Simulation summary

monoclinic HfO2 (space group P21/c), F on O's site next to interstitial H, charge +1, spin 1/2, on the O site with 3 Hf at a mean 2.08 Å, about C1 symmetry, nucleus: Hf with 7 O at 2.05 to 2.27 Å, 5.66 Å from the atom with the most spin by PBEsol on HSE06 geometries (remark: hardly checked against measurements for such a metal; this charge is never the stable one; the orbital term is left out, and may be large; the isotropic part lacks core polarization) -> isotropic ¹⁷⁷Hf hyperfine coupling a 16.8 MHz, axial ¹⁷⁷Hf hyperfine coupling b (A∥ = a + 2b) -0.49 MHz
Rh-Sn compound RhSn₄ (space group I4₁/acd, No. 142), r2SCAN lattice parameters and atomic positions by DFT (r2SCAN) -> ballistic conductance per area (across the (001) plane) 0.284 ×10¹⁵ S/m², ballistic conductance per area (across the (100) plane) 0.335 ×10¹⁵ S/m², ballistic conductance per area (across the (110) plane) 0.352 ×10¹⁵ S/m², ballistic conductance per area (across the (101) plane) 0.341 ×10¹⁵ S/m², ballistic conductance per area (across the (111) plane) 0.353 ×10¹⁵ S/m²
AlH(CH₃)Cl on Al/Co-terminated CoAl(110) by rev-vdW-DF2 (remark: some starts fell apart, so it may be short-lived) -> zero-point energy change on adsorption 0.02 eV, net Bader charge on the adsorbate 0.08 e, work function change on adsorption (one adsorbate per 0.91 nm²) 0.10 eV, highest harmonic wavenumber of the adsorbate 3008 cm-1
Pd3Bi2S2 (space group I213), r2SCAN structure by DFT-PBEsol -> product ρλ of resistivity and mean free path (constant mean free path) 29.5 ×10⁻¹⁶ Ω m²
cubic strontium titanium trioxide (space group Pm3̄m, No. 221), B_Sr by HSE06 + a hydrogenic model with r²SCAN's band mass (remark: the host's gap is unsure; this method missed its lab check) -> transition level above valence band (+1/0) 3.33 eV, transition level below conduction band (+1/0) 0.00 eV
gas-phase ion-pair dissociation e⁻ + MgBr(NH₂) → Mg(NH₂)⁺ + Br⁻ + e⁻ by CCSD(T)//ωB97X-D3(BJ) (remark: not checked against measurements) -> thermochemical threshold energy at 0 K 8.05 eV
SiO₂(101) (α-cristobalite, 4.9 single silanols/nm²), band of the C-C stretch of CH2 bonded to C and Si (mixed with the rock of CH3 bonded to C; C-C stretch of CH3 bonded to C; the lower in wavenumber of 2 such; one mode per cell) at the reacting site after the step O-H* + Si(nPr)(OMe)3 → O-Si(nPr)(OMe)2* + MeOH, cell covering 1.6 square nanometres by r²SCAN+rVV10 (remark: not checked against measurements; the product may have lower forms) -> infrared intensity (per cell, field normal to the surface) 0.1 km/mol
dissociative ionization of gaseous As(OH)₂ by electron impact to give As(OH) + OH⁺ + 2 e⁻ by r²SCAN-D4//ωB97X-D3(BJ) (remark: not checked against measurements) -> thermochemical threshold energy at 0 K 16.48 eV
reaction Ir(EtCp)(chd)* + O* → Ir(cyclo[C(CHCH3)CHCHCHCH])(chd)* + OH* on Ir(111), chd: 1,3-cyclohexadiene by rev-vdW-DF2 (remark: this method missed its lab check) -> activation barrier from the separately adsorbed reactants 1.34 eV
the aqueous conversion of [CdCl3(H2O)3]⁻ (distorted octahedral, singlet) to [CdCl3(H2O)]⁻ (tetrahedral, singlet), balanced by liquid water by PBE0-D3(BJ)/SMD//B3LYP-D4 with no outer waters (remark: not checked against measurements) -> standard Gibbs energy change at 25 °C -30.9 kJ/mol
BCl₃/Ge(100)-(2×1)-H (one H bonded to each dimer atom), molecular adsorption, coverage 0.78 nm⁻² by r²SCAN+rVV10 -> deformation energy of the surface 0.15 eV, deformation energy of the adsorbate 0.58 eV, interaction energy of the deformed adsorbate and surface -1.02 eV, nonlocal dispersion term of the adsorption energy -0.31 eV, zero-point energy change on adsorption 0.01 eV, highest harmonic wavenumber of the adsorbate 820 cm-1
product complex of the gas-phase reaction CH3C(O)OH + Si(OH)3(Si(OH)3) → SiH(OH)3 + Si(OH)3(OC(O)(CH3)), singlet; second reactant: a molecular model of an oxygen vacancy, which is an Si-Si bond; surface modeled: silica by PBE0-D3(BJ)//ωB97X-D3(BJ) (remark: not checked against measurements) -> enthalpy at 298 K relative to the separated reactants -167.2 kJ/mol
elementary step AlH(CH₃)₂* + ScCl₃* → AlH(CH₃)₂Cl* + ScCl₂* on Al/Sc-terminated Al₃Sc(111) by harmonic transition-state theory on r²SCAN+rVV10//rev-vdW-DF2 (remark: the same calculation in rev-vdW-DF2 missed its lab check on barriers; the saddle has no imaginary mode on a rigid slab) -> log10 of the forward rate constant in s⁻¹ (200 °C, per site at unit coverages) -1.1, log10 of the forward rate constant in s⁻¹ (300 °C, per site at unit coverages) 1.4, log10 of the forward rate constant in s⁻¹ (400 °C, per site at unit coverages) 3.2, log10 of the backward rate constant in s⁻¹ (300 °C, per site at unit coverages) 8.4
alpha-Al2O3 (space group R-3c), Mo on Al's site, neutral, 3 unpaired electrons, averaged over directions by HSE06 (partly with r²SCAN force constants) + T-matrix and Boltzmann transport (remark: the same calculation in r2SCAN missed its lab check; leaves out scattering by the defect's spin or reorientation) -> threshold defect concentration (lowering the lattice thermal conductivity at 300 K by 10%) 3.4e+19 cm⁻³, threshold defect concentration (lowering the lattice thermal conductivity at 300 K by 50%) 6.1e+20 cm⁻³
loss of one H atom from adsorbed CHCHCCHO to the Ru(101̄5) surface, leaving CHCHCCO* and H* by harmonic transition-state theory on optB88-vdW//rev-vdW-DF2 (remark: the same calculation in rev-vdW-DF2 missed its lab check on barriers) -> log10 of the forward rate constant in s⁻¹ (200 °C) 6.3, log10 of the forward rate constant in s⁻¹ (300 °C) 7.6, log10 of the forward rate constant in s⁻¹ (400 °C) 8.5, log10 of the backward rate constant in s⁻¹ (300 °C, per site at unit coverages) 6.2
thermal ALD of PtSi on Si-terminated PtSi(011) (axes b < a < c) from Pt(PF3)4, then SiHCl3, then H2, doses: 10 Pa for 2 s then 100 Pa for 10 s then 100 Pa for 10 s, with 5 s purges by a mean-field microkinetic model on optB88-vdW//rev-vdW-DF2 (worse than guessing on published processes) (remark: this model missed its lab check; growth from the precursor alone may be false; saturation is unsure, as dense layers rebuild the surface; no growth of PtSi; that may be false, as this functional puts deposition too far uphill) -> net Pt growth per cycle (100 °C) 0.00 atoms/nm², net Si growth per cycle (100 °C) 0.00 atoms/nm²
isolated neutral Cu–Ba diatomic system, lowest electronic state found, head-on collision, vs. center-of-mass energy by scalar-relativistic MP2 (remark: not checked against measurements; less sure, as one determinant describes the pair poorly) -> distance of closest approach (at 3 eV) 1.869 Å, distance of closest approach (at 10 eV) 1.626 Å, distance of closest approach (at 30 eV) 1.377 Å, distance of closest approach (at 100 eV) 1.102 Å
non-crystalline InGaZnO₄ formed by cooling at 270 kelvin per picosecond, O atom (bonded to 1 In and 3 Zn; 3.35 Å from the defect) at interstitial H (charge -1; as H on metal; nearest metals In at 1.9 Å, In at 1.9 Å, Zn at 2.9 Å, Ga at 3.1 Å and Zn at 3.7 Å) by DFT (r2SCAN) (remark: not checked against measurements; a learned potential made the glass; usually not the lowest form at this charge; without the cell's charged background, about 0.2 eV higher per unit of positive charge; with the core hole its sign may differ) -> initial-state O 1s binding-energy shift (relative to its element's mean in the defect-free film) -0.14 eV, initial-state O 1s binding-energy shift (relative to the same atom without the defect) -0.09 eV
Mn-doped monoclinic Hf₀.₅Zr₀.₅O₂ (P21/c) with Mn on 6.25% of cation sites and charge-compensating vacancies on 3.12% of O sites, fully relaxed, single Hf₁₅Zr₁₅Mn₂O₆₂ SQS by HSE06 on r²SCAN+rVV10 geometries (remark: not checked against measurements) -> highest filled level relative to the polar Pca21 phase's (aligned at the anions) -0.05 eV, lowest empty level relative to the polar Pca21 phase's (aligned at the anions) 0.18 eV
amorphous In-Ga-Zn oxide (In:Ga:Zn = 5:1:6), O atom (bonded to 1 Ga and 3 Zn at 1.86 to 2.27 Å), defect-free, quenched sample 1 by LAK on r²SCAN geometries (remark: such values missed their lab check; a learned potential made the glass) -> quadrupole coupling C_Q of ¹⁷O 2.56 MHz
3C-carborundum (space group F4̄3m, No. 216), (V_C–Hᵢ) defect complex, 3C polytype, charge 0, spin 1/2, about C2v symmetry, nucleus: Si with 1 H at 1.63 Å and 3 C at 1.87 to 1.89 Å, with the most spin, mean of 2 alike by hybrid DFT (HSE06) -> net spin on the atom (in its Voronoi cell) 0.203 electrons, net s spin on the atom (in its PAW sphere) 0.032 electrons, net p spin on the atom (in its PAW sphere) 0.107 electrons, net d spin on the atom (in its PAW sphere) 0.004 electrons
a shorted capacitor of wurtzite GaN (0001) between Ti-ended TiN(111) electrodes, 8 cation planes thick, rock-salt TiN strained to fit the film, abrupt single-domain model by PBEsol with a finer k-mesh on r²SCAN+rVV10 geometries (remark: the same calculation in r2SCAN+rVV10 missed its lab check; the electrode is strained by up to 6.6%; carriers spilled into the film in r2SCAN+rVV10, so barriers and fields reflect a pinned band edge, not the interface; includes any change in the interface's bonding) -> change in the electron barrier on polarization switching (pointing away from the electrode minus toward it) -0.59 eV
ordered Hf₀.₅Zr₀.₅O₂ (space group P1̄, No. 2), P_Hf, atomically ordered alloy, each species in equilibrium with its pure elemental phase by hybrid DFT (HSE06) (remark: a hybrid suits this metal reservoir poorly; not checked against measurements) -> formation energy with Fermi level in mid gap 6.28 eV, most stable charge with Fermi level in mid gap 1 e, formation energy with Fermi level at valence band top (charge +1) 3.55 eV, formation energy with Fermi level at valence band top (charge -1) 10.11 eV
orthorhombic Pca2_1 Hf₀.₅Zr₀.₅O₂ with Ga and Sc on 6.25% and 6.25% of the cation sites and compensating V_O on 3.12% of the O sites, zero stress, single Hf₁₄Zr₁₄Ga₂Sc₂O₆₂ SQS cell, homogeneous polarization switching with polar and spacer layers interchanged by r²SCAN+rVV10 (remark: this method missed its lab check; a more distorted form of the stress-free polar phase is lower; real films switch at far lower fields) -> intrinsic coercive field from the path's steepest slope (forward) 11.1 MV/cm, intrinsic coercive field from the path's steepest slope (backward) 5.5 MV/cm